Computed values

compound; symmetry; case; theory; energy relative to the unstrained cell [meV/atom]; uniaxial stress, positive in tension [GPa]
monoclinic InGaB4As6; Cm, no. 8; -3% uniaxial strain along [001], other dimensions held; PBEsol; 10.89; -6.917